Calculated properties

## the gas-phase dissociation CH2BrI → CH2I + Br
r2SCAN-D4//ωB97X-D3(BJ) results
remark: not checked against measurements
bond strength (BDE, 0 K): 2.60 eV

## reaction Mo(cyclo[CCHCHCHCHCH])* → Mo* + cyclo[CCHCHCHCHCH]* on Mo(321) precovered with 7.2 C per nm², lateral cell area: 1.11 nm²
RPBE//rev-vdW-DF2 results
remark: the surface itself rearranges; the layer rearranges into a higher form than its reference, and a lower one may exist; the barrier may be far too high, as the path may not begin at the reactant's lowest pose
Ea from the adsorbed reactant: 0.97 eV
reverse reaction barrier with respect to separately adsorbed products: 1.24 eV

## otherwise adsorbate-free AlN(10-10) surface, reaction H* + H* → H2(g) (recombinative desorption) at two bonded surface atoms (Al-H and N-H), lateral cell area of 1.23 nm²
rev-vdW-DF2//r2SCAN+rVV10 results
remark: r2SCAN+rVV10 missed its lab check on barriers
reaction barrier: 1.80 eV
reverse barrier from the adsorbed products: 0.45 eV

## F-terminated Si0.5Ge0.5(100)-(2×1) surface with one F per dimer atom, etch step F(g) → F (on the site's own Si), with the surface's Ge-Si (the named bond) parted (the first reaction of F• near the Si-Ge back bond of (*Ge)2SiF2; once the site has reacted with 1 F2), 1.22 nm² cell, Si site starting with 1.58 and 1.59 Å bonds to F and 2.37 and 2.37 Å bonds to Ge
r2SCAN+rVV10 results
remark: a structure isn't fully relaxed; its electronic state is in doubt; one random arrangement of the alloy
zero-point energy correction to the reaction energy, from separated reactants to product: 0.07 eV

## amorphous HfO2 between W(110) electrodes, W atom (bonded to 2 O at 2.18 to 2.22 Å and 10 W at 2.65 to 3.32 Å; in the electrode's outer plane) in a stack
LAK ΔSCF on r2SCAN geometries results
remark: atoms' shifts narrowly missed their lab check; one small model of the interface; the stack has a lower, rebuilt form
binding energy of the tungsten 4f7/2 core level from the Fermi energy, calibrated using one experimental line: 31.53 eV
W 4f BE shift vs. the electrode-interior average: 0.37 eV

## Al3Sc (space group Pm-3m), free-standing 0.72 nm thick (110) film, 5 atomic layers, both faces Al-terminated
RPBE on rescaled r2SCAN geometries results
remark: this method missed its lab check on elements' work functions
work function: 4.02 eV

## amorphous InGaZnO4 of low density (5.24 g/cm³), 14 non-hydroxyl O atoms (those within 4 Å of the defect) at an O vacancy holding two H (charge +2; as one H on metal and a hydroxyl; the missing O was bonded to 2 In and 1 Ga; nearest metals Ga at 1.8 Å, In at 2.3 Å, In at 2.4 Å, Ga at 3.2 Å and In at 3.4 Å)
DFT (r2SCAN) results
remark: not checked against measurements; a learned potential made the glass; without the cell's charged background, about 0.2 eV higher per unit of positive charge
site-averaged initial-state O 1s CLBE shift relative to the same sites without the defect: 0.35 eV

## a free-standing (110) film of 3 cation layers cut from polar orthorhombic (Pca21) HfO2, polar axis c, bare
r2SCAN+rVV10 results
remark: not checked against measurements; it may have no barrier to the lower form; only metastable
average bond length of 2-fold coordinated surface O: 2.01 angstrom
average Bader charge on surface O atoms bonded to 2 cations: -1.27 e
average bond length of 3-fold coordinated surface O: 2.13 angstrom
average Bader charge on surface O atoms bonded to 3 cations: -1.32 e

## fluorinated α-Al2O3(0001) with 15.3×10¹⁴ bridging F/cm², after adsorbing 5.8×10¹⁴ HF/cm², removal of one surface atom as AlF3(g), A = 1.37 nm² per surface cell
HSE06//r2SCAN+rVV10 results
remark: not checked against measurements; a rebuilt layer, which a real surface needn't reach; an upper bound
removal energy at the easiest site found, with any ligands taken from the surface: 2.62 eV

## intermediate in the aqueous cleavage of the Si-C bond of Si(OH)F2-CH2SiH3 (a cluster model of SiC or SiCO) by water, 3 further explicit waters, in pure water, associative path; at this point: adduct
B3LYP-D4/C-PCM results
Si–C_LG distance (LG: leaving group): 1.859 angstrom

## a free-standing (111) film of 5 cation layers cut from monoclinic (P21/c) ZrO2, with 3 H2O taken up on each face per 49 Å² cell
r2SCAN+rVV10 results
remark: not checked against measurements
average bond length of 3-fold coordinated surface O: 2.13 angstrom
average Bader charge on surface O atoms bonded to 3 cations: -1.32 e
average bond length of 4-fold coordinated surface O: 2.19 angstrom
average Bader charge on surface O atoms bonded to 4 cations: -1.36 e
average M–OH bond length for surface OH coordinated to 1 cation: 2.11 angstrom
average Bader charge per surface OH with 1 cation neighbor: -0.68 e

## (110) GaAs capped with HfO2, O atom (bonded to 4 Hf at 2.15 to 2.33 Å; 1.8 Å into the amorphous HfO2 from the interface) in a stack
PBEsol ΔSCF on HSE06 geometries results
remark: atoms' shifts narrowly missed their lab check; one small model of the interface
O 1s BE shift (reference: mean peak position inside the amorphous HfO2 film): 0.04 eV
initial-state ΔBE(O 1s) vs. mean line in the a-HfO2 interior: 0.26 eV
O 1s binding-energy shift due to final-state effects (reference: average line inside the amorphous HfO2 film): -0.22 eV

## a-In-Ga-O (cation ratio In:Ga = 1:1), O atom (bonded to 3 In and 1 Ga; 3.12 Å from the defect) at interstitial H (charge -1; as a hydroxyl; nearest metals Ga at 2.6 Å, In at 2.6 Å, In at 2.6 Å, In at 2.7 Å and In at 3.2 Å)
DFT (r2SCAN) results
remark: such values missed their lab check; a learned potential made the glass; it may ionize in a larger cell; metals trap two of the electrons, and in HSE06 such forms are almost never as stable as charge +1
¹⁷O quadrupole coupling C_Q (eQV_zz/h): -2.05 MHz
η (EFG): 0.45

## gaseous [ZnCl(OEt)]2
PBE0-D3(BJ) results
coordination bond length Zn-Cl, central atom to ligand: 2.100 angstrom
shortest Zn-O bond in the coordination sphere of the central atom: 1.914 angstrom
longest Zn-O bond length, centre to ligand: 1.922 angstrom
IAO atomic charge at the Zn centre: 1.43 e
Bader partial charge on the Zn centre: 1.24 e
M–M distance, where M is the central atom: 2.890 angstrom

## O atom in an interstitial site of the asymmetric 22° (10 -9 -1 7)/(5 -11 6 7) GB in hcp Ru, MLIP stability rank 26/136 (rank 1 most stable), solute coverage 0.84 atoms/nm²
DFT (r2SCAN) results
remark: the solute changed the boundary's structure
closest O-Ru approach: 1.96 angstrom
QTAIM (Bader) atomic charge of the O solute: -0.97 e
atomic volume of the O solute (Voronoi): 11.5 Å³

## vapor-phase elimination of atomic Cl from HfCl4(CO) to give HfCl3(CO)
B2GP-PLYP-D3(BJ)//ωB97X-D3(BJ) results
remark: not checked against measurements
bond strength (BDE, 0 K): 4.72 eV

## isolated system of one neutral beryllium atom and one neutral neon atom, lowest electronic state found, unrestricted calculation
scalar-relativistic r2SCAN results
⟨S²⟩ at 0.25 Å: 2.00
⟨S²⟩ at 0.3 Å: 2.00
⟨S²⟩ at 0.35 Å: 2.00
⟨S²⟩ at 0.4 Å: 2.00
⟨S²⟩ at 0.45 Å: 0.00
⟨S²⟩ at 0.5 Å: 0.00

## α-quartz SiO2, (F_O + Va_Si) complex, charge -2, spin 1/2, about C1 symmetry, nucleus: F with 1 Si at 1.57 Å, part of the defect, 2.68 Å from the atom with the most spin
r2SCAN on HSE06 geometries results
remark: HSE06, which gave the structure, may spread the hole too far
spin density integrated over the atom's Voronoi cell: -0.002 electrons

## (100) surface of TiN, initially bare, with 5.6 fluorine atoms added per square nanometer, recoil ejection of TiF from the surface, TiF with 5 Ti-N bonds to the surface given 8.993 eV of translational energy straight out along the normal, its Ti starting 1.79 Å under the highest atom, single run in a 0.71 nm² cell at 0 K
r2SCAN molecular dynamics results
restoring force on the TiF group at t = 120.88 fs: 0.34 eV/Å

## diamond cubic Si (space group #227), Ti_Si center, charge-neutral
DFT (r2SCAN) results
Ti off-site displacement Δr: 0.00 angstrom

## Sc-doped polar orthorhombic Hf0.5Zr0.5O2 (Pca2₁) with Sc on 18.8% of cation sites and charge-compensating vacancies on 4.69% of O sites, fully relaxed, one Hf13Zr13Sc6O61 special quasirandom structure (SQS), single-domain, x_1 along the long axis and x_3 along P, with P referenced to fluorite
DFT-PBEsol results
remark: not checked against measurements; the polar phase is strongly distorted; a more distorted form of the stress-free polar phase is lower; uncertain, as one strain is very soft
d31: 4.5 pm/V
d32: -3.2 pm/V
d15: 8.2 pm/V
d24: 15.9 pm/V

## single Sn-for-Ni substitution 0.2 Å under the mixed Al–Ni termination of NiAl(110), Sn displaced from the lattice site after relaxation
RPBE on rescaled rev-vdW-DF2 geometries results
remark: the same calculation in rev-vdW-DF2 missed its lab check on pure metals
substitution energy (Sn taken from solid α-Sn, Ni returned to ferromagnetic solid Ni): 0.34 eV
impurity segregation energy, E(this site) − E(same site type 4.2 Å deep): -3.23 eV

## the gas-phase ion-pair formation e⁻ + MoCl3(PMe3)2 → MoCl3(PMe3)⁻ + PMe3⁺ + e⁻
r2SCAN-D4//ωB97X-D3(BJ) results
remark: not checked against measurements
thermochemical threshold at 0 K: 6.96 eV

## I⁻ + CCl2I dissociation channel of isolated CCl2I2⁻
ωB97M-V//ωB97X-D3(BJ) results
remark: not checked against measurements
energy of dissociation at 0 K: 0.42 eV